DFT results

With HSE06 on r²SCAN geometries, we obtain for indium-doped CdTe (F-43m) with a dopant concentration of 9.0×10²⁰ atoms/cm³ (6.25% of the cadmium replaced) (neutral dopant repeated periodically, cell clamped at the dopant-free r2SCAN+rVV10 lattice, SO coupling ignored) (remark: not checked against measurements; its carriers are neither clearly free nor bound) a mean energy of the minority-spin In s level in the conduction band (above the valence band edge) of 2.33 eV, a bottom of the minority-spin In s level in the conduction band (above the valence band edge) of 2.19 eV, a top of the minority-spin In s level in the conduction band (above the valence band edge) of 2.38 eV, a filling of the minority-spin In s level in the conduction band of 0.0 % and a share on In of the minority-spin In s level in the conduction band of 30 %.